Calculated properties

Compound & Symmetry & System & Functional & Remark & Result \\
\hline
luzonite Ga$_{0.75}$Al$_{0.25}$As & P$\bar{4}$3m & (331)-oriented surface & r2SCAN meta-GGA & may be polar & surface energy 1.0 J/m^2 \\
rhombohedral O$_9$Ta$_2$V$_4$ & R$\bar{3}$c & - & r2SCAN+U with independent particles and r2SCAN+U's gap, where absorption reaches 1 per μm & - & absorption onset (α = 1 μm⁻¹) 1.48 eV \\
trigonal Al$_3$LiSb$_2$Si & P3m1 & - & r2SCAN meta-GGA & - & crystal density 3.53 g/cc; E$_{hull}$ (compound itself excluded from the hull) 34 meV per atom; energy of cohesion 3.40 eV/atom \\
cubic BGaSc$_3$ & Pm$\bar{3}$m & (100)-oriented surface & DFT (PBEsol) & - & surface energy 1.2 J/m^2 \\